Computed values

With PW91, we obtain for a neutral Zr-site vacancy in ZrGeTe₄ (Cmc2₁) (36-atom host supercell, chemical potentials taken from the elemental phases) (remark: doubtful: it includes the strain energy of another functional's geometry) a formation enthalpy of 4.59 eV.
With r2SCAN, we obtain for a neutral Ni vacancy in HfCoNiSi2 (I-4m2) (25-atom cell, from the pure elements) (remark: doubtful: it includes the strain energy of another functional's geometry) a formation enthalpy of 1.60 eV.